DFT results

At the r2SCAN level, In12Sn3Bi in P4/mmm shows a number of electrons in occupied 5p states per Sn atom of 2.3, an occupied Sn 5p band center relative to the Fermi level of -2.96 eV, a number of electrons in occupied 6s states per Bi atom of 1.8, an occupied Bi 6s band center relative to the Fermi level of -10.69 eV, a number of electrons in occupied 6p states per Bi atom of 3.0 and an occupied Bi 6p band center relative to the Fermi level of -2.82 eV.
According to r2SCAN+rVV10, rhombohedral Rb<sub>3</sub>CeSm<sub>3</sub>S<sub>8</sub> in R-3m has a number of electrons in occupied 3p states per S atom of 4.8 and a sulfur 3p band centre (filled states only, valence band top at zero) of -1.16 eV.
At the r2SCAN level, ZnBiP14 in Pnma shows a number of electrons in occupied 3d states per Zn atom of 10, an occupied Zn 3d band center relative to the Fermi level of -8.41 eV, a number of electrons in occupied 6s states per Bi atom of 1.9, an occupied Bi 6s band center relative to the Fermi level of -11.76 eV, a number of electrons in occupied 6p states per Bi atom of 2.7 and an occupied Bi 6p band center relative to the Fermi level of -4.24 eV.
At the r2SCAN level, tetragonal Mg<sub>2</sub>HfZr<sub>2</sub> in I4/mmm shows a number of electrons in occupied 5d states per Hf atom of 3.0, an occupied Hf 5d band center relative to the Fermi level of -1.56 eV, a number of electrons in occupied 4d states per Zr atom of 3.3 and an occupied Zr 4d band center relative to the Fermi level of -1.39 eV.